First-principles data

clean c-TaN(100) substrate, distorted, after BF3 adsorption, non-dissociative adsorption, θ = 0.65 nm⁻²
functional: vdW-DF2
remark: the same calculation in r2SCAN+rVV10 missed its lab check; the clean slab has a lower form in this method; the thin slab distorts; the surface is metastable, as it has a lower form
adsorption energy (negative if bound): -1.56 eV

amorphous HfO2 between TiN(001) electrodes with 5.2 more O per nm², N atom (bonded to 5 Ti at 2.05 to 2.18 Å; 3.4 Å from the defect's centre; in the electrode's outer plane) at Mg on Hf's site (3.1 Å into the amorphous HfO2 from the electrode's outer plane) in a stack
functional: LAK ΔSCF on r2SCAN geometries
remark: atoms' shifts narrowly missed their lab check; one small model of the interface; the stack has a lower, rebuilt form
core-level N 1s binding-energy shift (relative to the same atom without the defect): -0.23 eV